Crystal; System; Theory; Remark; Result
amorphous HfO2 with 6.7 F per nm²; MoO2Cl2 adsorbed, 1.19 nm² cell; transition-state theory on ωB97M-V//r2SCAN+rVV10; "not checked against measurements; includes a rearrangement of the surface; one patch of a glass that a learned potential made; the slab has a lower form"; "Arrhenius activation energy of molecular desorption at 250 °C 1.26 eV; decadic logarithm of the molecular desorption rate constant in s⁻¹ at 150 °C 3.0; decadic logarithm of the molecular desorption rate constant in s⁻¹ at 250 °C 5.9; decadic logarithm of the molecular desorption rate constant in s⁻¹ at 350 °C 7.8; decadic logarithm of the molecular desorption rate constant in s⁻¹ at 450 °C 9.1"
a-SiO₂ (4.1 OH/nm²); "reaction O-H* + MoO2Cl2 → O-MoO2Cl* + HCl at a full inhibitor layer of phenylphosphonic acid (bound by PhPO3H2 + OH* → PC6H6O3* + H2O; 3.4 per nm²), less one molecule per cell,, A = 1.45 nm² per cell"; rev-vdW-DF2//r2SCAN+rVV10; "not checked against measurements; one patch of a glass that a learned potential made; the slab has a lower form"; "transition-state energy relative to the separated reactants 0.29 eV; activation barrier from the adsorbed state 1.45 eV; final-state energy with products adsorbed, relative to reactants at infinite separation 0.26 eV; energy of the separated products relative to the separated reactants 0.20 eV"
clean W(110) surface; "reaction Hf(NMe2)4 → C8H23HfN4* + H* (by C-H scission; Hf(NMe2)4 = tetrakis(dimethylamido)hafnium) at a full inhibitor layer of acetone (bound by acetone → C3H5O* + ½ H2; 4.7 per nm²), 10 Pa gas pressure, 1.48 nm² cell"; transition-state theory on optB88-vdW//r2SCAN+rVV10; "not checked against measurements; an unconfirmed saddle; with estimated vibrations"; log10 of the first-order rate constant for reaction of the adsorbed species, in s⁻¹, at 250 °C -8.7
pristine TiN(100); "reaction [C4H9S]* + Ru(EtCp)(NC4H4) → EtCp* + [C4H9S]Ru(NC4H4) (Ru(EtCp)(NC4H4) = (ethylcyclopentadienyl)(pyrrolyl)ruthenium) at a full inhibitor layer of butanethiol (bound by BuSH → C4H9S* + ½ H2; 5.6 per nm²), 10 Pa gas pressure, 1.78 nm² cell"; transition-state theory on optB88-vdW//r2SCAN+rVV10; "not checked against measurements; from a constrained structure, not a true saddle; its electronic state is in doubt; the reference layer relaxed to a lower form; with estimated vibrations"; log10 of the first-order rate constant for reaction of the adsorbed species, in s⁻¹, at 250 °C -69.2
clean Ru(101̄0) surface; "bis(ethylcyclopentadienyl)ruthenium adsorbed on a full inhibitor layer of aniline (bound by aniline → C6H6N* + ½ H2; 3.3 per nm²), less one molecule per cell,, A = 0.92 nm² per cell"; transition-state theory on optB88-vdW//r2SCAN+rVV10; "not checked against measurements; crowded by its periodic images; its electronic state is in doubt; r2SCAN+rVV10's magnetism here may be an artefact; with estimated vibrations"; "Arrhenius activation energy of molecular desorption at 250 °C 1.31 eV; decadic logarithm of the molecular desorption rate constant in s⁻¹ at 150 °C 2.6; decadic logarithm of the molecular desorption rate constant in s⁻¹ at 250 °C 5.6; decadic logarithm of the molecular desorption rate constant in s⁻¹ at 350 °C 7.6"